interstitial H in amorphous InGaZnO4 (cooled at 3 K/ps) (charge -1, as a hydroxyl whose O is bonded to Zn at 1.99 Å, In at 2.32 Å, with the next O 2.29 Å from H) was studied in DFT (r2SCAN) (remark: a learned potential made the glass; this method's wavenumbers just missed their lab check), where its harmonic O-H stretch wavenumber equals 3786 cm-1, its O-H bond length equals 0.962 Å and its Bader charge of H equals 0.56 e.